Simulation summary

[HISS] anatase TiO2 in I41/amd, Cu on Ti's site, net spin 2 μB at charge -1 and 1 μB at charge -2 (remark: a lower electronic state was found; such barriers missed their lab check, and real ones can be far lower): Marcus capture barrier (electron capture at charge -1) = 0.36 eV
[r2SCAN+rVV10] a shorted capacitor of wurtzite Al0.86B0.14N (0001) between Rh(111) electrodes, 8 cation planes thick, ordered alloy with zigzag chains of the rarer cation, fcc Rh strained to fit the film, abrupt single-domain model, at the interface that the polarization points away from (remark: not checked against measurements): areal density of contacts from the film's N to the electrode's Rh = 12.6 per nm², shortest length of contacts from the film's N to the electrode's Rh = 2.10 Å, mean length of contacts from the film's N to the electrode's Rh = 2.17 Å, areal density of contacts from the film's Al to the electrode's Rh = 17.9 per nm², shortest length of contacts from the film's Al to the electrode's Rh = 2.68 Å, mean length of contacts from the film's Al to the electrode's Rh = 2.88 Å
[HSE06 on r2SCAN geometries] amorphous oxide with a metal composition of In:Ga:Zn = 1:2:1, Ga atom (neighbours O at 1.82, 1.87, 1.99, 2.01 and 2.03 Å; nearest metal In at 3.12 Å; 2.8 Å from the defect) at interstitial H (charge +1; as a hydroxyl; nearest metals Zn at 2.3 Å, In at 2.4 Å, Ga at 2.6 Å, In at 2.6 Å and Ga at 2.8 Å) (remark: such values missed their lab check; a learned potential made the glass): quadrupole coupling C_Q of ⁷¹Ga = -21.5 MHz, field-gradient asymmetry η = 0.56
[binary-encounter-Bethe (BEB) theory on G0W0 levels//ωB97X-D3(BJ)] gaseous BH2(CO), name: carbonyldihydridoboron (remark: not checked against measurements): electron-impact ionization rate coefficient (Maxwellian electrons, kT = 2 eV) = 1.3e-16 m³/s, electron-impact ionization rate coefficient (Maxwellian electrons, kT = 3 eV) = 9.7e-16 m³/s, electron-impact ionization rate coefficient (Maxwellian electrons, kT = 5 eV) = 6.4e-15 m³/s, electron-impact ionization rate coefficient (Maxwellian electrons, kT = 10 eV) = 3.5e-14 m³/s